optB88-vdW//rev-vdW-DF2 run on dissociation of Ru(TMM)(CO)₂* into Ru(CO)₂* and TMM* on Ru(0001), tmm: trimethylenemethane (remark: the same calculation in rev-vdW-DF2 missed its lab check; the saddle has no imaginary mode on a rigid slab) finished: transition-state energy relative to the adsorbed reactant = 0.65 eV
RPBE//rev-vdW-DF2 run on elementary step BHBr* + * → BH* + Br* on Mo(110) finished: transition-state energy relative to the adsorbed reactant = 0.20 eV